DFT-r2SCAN predicts that FrP$_{2}$IO$_{8}$ (No. 12) has an electrons per atom (filled shells, P 3p) of 1.1, a band centre from the valence band top (filled shells, P 3p) of -5.34 eV, an electrons per atom (filled shells, I 5p) of 2.1, a band centre from the valence band top (filled shells, I 5p) of -7.83 eV, an electrons per atom (filled shells, O 2p) of 4.9 and a band centre from the valence band top (filled shells, O 2p) of -3.28 eV.